First-principles data

Within harmonic transition-state theory on rev-vdW-DF2, HCHO* → HCO* + H* on EtCp-precovered Mo(110) (2.3 EtCp/nm²) (1.75 nm² surface supercell) (remark: this method missed its lab check on clean surfaces' barriers; any barrier to entering the layer is left out) is found to have a log10 of the reactive sticking coefficient at 300 °C, neglecting site blocking by the layer of 0.0.